DFT results

gaseous GaF(CH3)2
functional: HSE06-D3(BJ)//r2SCAN+rVV10
remark: only r2SCAN+rVV10 has a lab check's verdict
energy change on forming the dimer from two monomers, per dimer: -1.61 eV

gaseous InF(C2H5)2
functional: HSE06-D3(BJ)//r2SCAN+rVV10
remark: only r2SCAN+rVV10 has a lab check's verdict
energy change on forming the dimer from two monomers, per dimer: -1.94 eV

gaseous AlCl3
functional: RPBE//r2SCAN+rVV10
remark: only r2SCAN+rVV10 has a lab check's verdict
energy change on forming the dimer from two monomers, per dimer: -0.91 eV